Calculated properties

a learned potential, quasi-harmonic to first order, on a structure that the potential relaxed and DFT didn't run on Ni7Ga9 (space group P-3m1) finished: mean linear thermal expansion at 300 K by a learned potential = 15.2 10⁻⁶/K, mean linear thermal expansion from 300 to 1000 K by a learned potential = 15.8 10⁻⁶/K, mean Grüneisen parameter at 300 K by a learned potential = 2.16, thermal pressure coefficient at 300 K by a learned potential = 6.40 MPa/K, thermal expansion along a at 300 K by a learned potential = 14.7 10⁻⁶/K, thermal expansion along b at 300 K by a learned potential = 14.7 10⁻⁶/K
a learned potential, quasi-harmonic to first order, on a structure that the potential relaxed and DFT didn't run on skutterudite YOs4P12 finished: mean linear thermal expansion at 300 K by a learned potential = 6.1 10⁻⁶/K, mean linear thermal expansion from 300 to 1000 K by a learned potential = 6.9 10⁻⁶/K, mean Grüneisen parameter at 300 K by a learned potential = 1.54, thermal pressure coefficient at 300 K by a learned potential = 3.49 MPa/K, thermal expansion along a at 300 K by a learned potential = 6.1 10⁻⁶/K, thermal expansion along b at 300 K by a learned potential = 6.1 10⁻⁶/K